DFT results

orthorhombic Nb-Ni compound NbNi₂ [Immm, No. 71] by DFT (r2SCAN) → average volume per atom 12.8 Å3/atom
orthorhombic NbCoSi (niobium cobalt silicide) [Pnma, No. 62] by RPBE (remark: −1.75 eV on another face) → E_ads(N) from RPBE -0.88 eV
Fe2Ti3O9 [C2/c] by DFT (r2SCAN) → magnetization M 0.00 μB/atom
lammerite (As₂Cu₃O₈) [P2₁/c, No. 14] by DFT (r2SCAN) → magnetization M 0.00 μB/atom